* diamond (C), point defect Zn_C, using elemental reference phases for the atomic chemical potentials: rev-vdW-DF2 with HSE06 band edges (remark: not converged with the cell's size; not checked against measurements) formation energy (EF = Eg/2) 9.27 eV, q minimizing the formation energy E_f(q) at EF = Eg/2 above the VBM -1 e
* the gas-phase dissociative ionization e⁻ + GaMe3(SMe2) → GaMe2(SMe2)⁺ + CH3 + 2 e⁻: r2SCAN-D4//ωB97X-D3(BJ) (remark: not checked against measurements) minimum energy thermochemically required for the reaction at 0 K 7.98 eV